Simulation summary

formula & space group & case & functional & remark & result \\
\hline
wurtzite AlN & P63mc & K on Al's site & DD-RSH-CAM & a further charge may be stable & highest stable charge 2 e; lowest stable charge -2 e \\
rhombohedral YOF & R-3m & As on O's site & DD-RSH-CAM & the carriers may be the host's own; a charge may not be stable; this method missed its lab check & highest stable charge 7 e \\
CuAu-ordered AlGaAs2 & No. 115 & substitutional Re impurity at the Ga site, atomically ordered alloy & r²SCAN with HSE06 band edges & a charge may not be stable & highest stable charge 2 e; lowest stable charge -1 e \\
stibnite Sb2S3 & No. 62 & Au at an interstitial site & DD-RSH-CAM & a lower state may be missing; a charge may not be stable; a further charge may be stable; this method missed its lab check & highest stable charge 3 e \\
MgAl2O4 spinel & Fd-3m & P on Mg's site & DD-RSH-CAM & a further charge may be stable & highest stable charge 3 e; lowest stable charge -1 e \\
cubic AlGa3P4 & No. 215 & substitutional Ta impurity at the Ga site, atomically ordered alloy & HSE & - & highest stable charge 2 e \\
B1 PbSe & - & C at an interstitial site & r²SCAN+rVV10 with HSE06 band edges & a lower state may be missing; a charge may not be stable; a further charge may be stable; this method missed its lab check & highest stable charge 4 e \\
alpha-quartz GeO2 & - & Pt at an interstitial site & r²SCAN with HSE06 band edges & a lower state may be missing; a further charge may be stable & highest stable charge 3 e; lowest stable charge 0.00 e \\
MgZnSe2 & P-4m2 & Cl on Se's site, an ordered alloy & r²SCAN+rVV10 with HSE06 band edges & this method missed its lab check & highest stable charge 1 e; lowest stable charge 0.00 e \\
zinc blende ZnSe & - & substitutional Re impurity at the Zn site & r²SCAN with HSE06 band edges & a charge may not be stable & highest stable charge 3 e \\
tetragonal TiBaO3 & No. 99 & substitutional Bi impurity at the Ba site & DD-RSH-CAM & the perfect host is probably unstable at 0 K; a further charge may be stable & highest stable charge 1 e; lowest stable charge 0.00 e \\
rhombohedral Bi3SbTe6 & No. 166 & Ru at an interstitial site, atomically ordered alloy & HSE & a lower state may be missing; this method missed its lab check & highest stable charge 2 e; lowest stable charge 0.00 e \\
orthorhombic Ta3N5 & - & Ag at an interstitial site & r²SCAN with HSE06 band edges & a lower state may be missing; a charge may not be stable; a further charge may be stable & highest stable charge 3 e \\
Aurivillius-phase SrBi2Ta2O9 & Cmc21 & Cd on Ta's site & r²SCAN with HSE06 band edges & a further charge may be stable & highest stable charge 1 e; lowest stable charge -3 e \\
ZrHfO4 & No. 2 & substitutional Pt impurity at the Hf site, atomically ordered alloy & HSE & a charge may not be stable; the carriers may be the host's own & highest stable charge 2 e \\
cubic Al3GaP4 & No. 215 & substitutional Cr impurity at the Ga site, atomically ordered alloy & DD-RSH-CAM & this method missed its lab check & highest stable charge 1 e; lowest stable charge -1 e \\